compound, system, method, remark, ground-state QTAIM charge of Ge [e], "final-state Bader charge of Ge, including the core-hole charge [e]"
Ge(100)-(2×1):H with H–Ge–Ge–H dimers, "surface Ge atom (bonded to 3 Ge, and to Si of the adsorbate; 0.1 Å above the adsorbate-free surface's top heavy atom) beside the adsorbed product of the step Ge-H* + SiH(NMe2)3 → Ge-SiH(NMe2)2* + HNMe2, surface coverage 0.78 nm⁻²", r²SCAN on r²SCAN+rVV10 geometries, the product may have lower forms, -0.18, -0.64